DFT results

Compound	Method	Remark	Result
rhombohedral PdCoO2(01-12) on top of hexagonal LiO(0001)	r²SCAN+rVV10	this method failed a lab check: work of separation	work per unit area to separate the interface into two free surfaces 0.749 J/m^2
F-43m AlSb(110) on I4/mmm Bi2O2Te(103)	r²SCAN+rVV10	-	work per unit area to separate the interface into two free surfaces 1.03 J/m^2; shortest nearest-neighbor distance across the interface 1.75 angstrom; dipole potential step across the interface 0.496 eV
cubic SrO(100) on top of PbFCl-type CaHBr(001)	r²SCAN+rVV10	-	work per unit area to separate the interface into two free surfaces 0.248 J/m^2; shortest nearest-neighbor distance across the interface 3.43 angstrom; dipole potential step across the interface -0.176 eV
tetragonal MnIr(110) on top of fergusonite GdNbO4(010)	r²SCAN+rVV10	this method failed a lab check: work of separation	work per unit area to separate the interface into two free surfaces 1.56 J/m^2
P63/mmc MoS2(0001) on R-3m Ba3As2O8(0001)	r²SCAN+rVV10	-	work per unit area to separate the interface into two free surfaces 0.322 J/m^2; shortest nearest-neighbor distance across the interface 3.54 angstrom; dipole potential step across the interface 0.475 eV
tetragonal PdHg(101) on top of orthorhombic BaAg2(011)	r²SCAN+rVV10	-	work per unit area to separate the interface into two free surfaces 1.55 J/m^2; shortest nearest-neighbor distance across the interface 2.76 angstrom; ΔΦ (PdHg relative to BaAg2) 2.47 eV
Pm-3m YPt3(111) on P63/mmc Sm(0001)	r²SCAN+rVV10	-	work per unit area to separate the interface into two free surfaces 3.59 J/m^2; shortest nearest-neighbor distance across the interface 2.76 angstrom; ΔΦ (YPt3 relative to Sm) 0.729 eV
rhombohedral SmSI(0001) on top of trigonal SnSe2(0001)	r²SCAN+rVV10	-	work per unit area to separate the interface into two free surfaces 0.190 J/m^2; shortest nearest-neighbor distance across the interface 3.76 angstrom; dipole potential step across the interface -0.0747 eV